DFT results

At the DFT-PBEsol level, ZnNi$_{2}$In in Pmm2 (on the lattice of ZnPt2In) shows a N(E) within ~0.2 eV of E$_{F}$ of 0.544 states/eV per atom and a Fermi velocity averaged over the Fermi surface of 5.279 10⁵ m/s.
At the DFT-HSE06 level, Ag$_{2}$ZnPbTe$_{4}$ in I$\bar{4}$2m (at 2 GPa) shows an average volume per atom of 31.7 Å³ per atom.
According to DFT-r2SCAN, TaIr$_{2}$Ga in I4/mmm has a N(E) within ~0.2 eV of E$_{F}$ of 0.194 states/eV per atom and a Fermi velocity averaged over the Fermi surface of 4.564 10⁵ m/s.
According to DFT-r2SCAN, ordered Ba$_{0.5}$Sr$_{0.25}$Ca$_{0.25}$Te in Cmmm has a harmonic mean of the directional hole effective masses of 0.394 m₀, an ω$_{max}$(Γ) of the simulation cell of 154.2 cm-1 and a ΔH$_{mix}$ relative to Ba$_{3}$CaTe$_{4}$ (Cmmm) and Sr$_{3}$CaTe$_{4}$ (Cmmm) of 28.42 meV/atom.
At the DFT-HSE06 level, ordered Be$_{2}$Zr$_{0.5}$Ti$_{0.5}$ in Immm (-0.5% biaxial strain in the (001) plane) shows an average volume per atom of 12.3 Å³ per atom.
Experimentally, Mg2GeO4 (spinel, Fd-3m) has an optical gap of 5.1 eV (film, spectroscopic ellipsometry). At the GW (G0W0@PBEsol) level, Mg$_{2}$GeO$_{4}$ in Imma shows a theoretical energy band gap of 5.69 eV.
According to DFT-PBEsol, MoWAl in Fmm2 has a Debye characteristic temperature from elastic data of 386.3 K.
According to DFT-r2SCAN, ordered Al$_{0.5}$In$_{0.5}$As$_{0.5}$Sb$_{0.5}$ in R3m has a formation energy per atom of -0.35 eV atom⁻¹.
According to DFT-HSE06, Cd$_{2}$ZnSeTe$_{2}$ in I$\bar{4}$m2 has a theoretical direct band gap of 1.476 eV.
At the DFT-r2SCAN level, Au$_{2}$CdSnS$_{3}$Se in Cm shows a harmonic mean of the directional hole effective masses of 0.503 m₀.
At the PBEsol+SOC level, CoNiAl$_{2}$ in P4/mmm (on the lattice of CoNiZn2) shows a N(E) within ~0.2 eV of E$_{F}$ of 0.343 states/eV per atom.
According to PET-OMAD-S (machine-learned potential), PtCuS2 in Pmna has a formation energy per atom of -0.32 eV atom⁻¹.